First-principles data

amorphous MoO3 with 4.1 × 10¹⁴ OH/cm² (model of Mo native oxide), reaction O-H* + MoCl5 → O-MoCl4* + HCl at a full inhibitor layer of (dimethylamino)trimethylsilane (bound by SiMe3(NMe2) + H* → SiC3H9* + C2H7N; 2.7 per nm²), less one molecule per cell,, lateral cell area: 1.46 nm² by HSE06-D3(BJ)//r2SCAN+rVV10 (remark: not checked against measurements; one patch of a glass that a learned potential made) => overall reaction energy, separated reactants to separated products -0.01 eV
OH-terminated amorphous SiO2 (4.1 OH nm⁻²), reaction C4H7O2* + H2 → nPrCOOH + H* at a full inhibitor layer of butanoic acid (bound by nPrCOOH + OH* → C4H7O2* + H2O; 3.4 per nm²), lateral cell area: 1.45 nm² by HSE06-D3(BJ)//r2SCAN+rVV10 (remark: r2SCAN+rVV10 missed its lab check on layers' densities and losses; one patch of a glass that a learned potential made; the slab has a lower form) => reaction energy from the separated reactants to the adsorbed products 0.47 eV, overall reaction energy, separated reactants to separated products 1.32 eV, by-product desorption energy 0.85 eV
germanium (100) surface, 2×1 dimer reconstruction, with one hydrogen atom on each dimer atom, reaction Ge-H* + AsH3 → Ge-AsH2* + H2, lateral cell area: 1.28 nm² by ωB97M-V//r2SCAN+rVV10 (remark: not checked against measurements) => reaction energy from the separated reactants to the adsorbed products -0.53 eV, overall reaction energy, separated reactants to separated products -0.45 eV, by-product desorption energy 0.08 eV
clean Cu(110), reaction Ru(tmm)(CO)3 → C7H5O3Ru* + H* (by C-H scission; Ru(tmm)(CO)3 = tricarbonyl(trimethylenemethane)ruthenium), lateral cell area: 1.08 nm² by optB88-vdW//r2SCAN+rVV10 (remark: not checked against measurements) => reaction energy from the separated reactants to the adsorbed products -1.30 eV